Calculated properties

We ran DFT (LDA) on RhB in P63/mmc and found that its DOS near E_F (about ±0.2 eV) is 0.135 states/eV per atom.